DFT results

* W substituting for Ir at the Σ3 (112)[1-10] symmetric tilt grain boundary in CsCl-type IrAl, substituting on the most open Ir site, one solute atom per 0.88 nm²: DFT (r2SCAN) (remark: not checked against measurements) impurity segregation energy with respect to a substitutional lattice site in bulk IrAl (negative if bound) -0.13 eV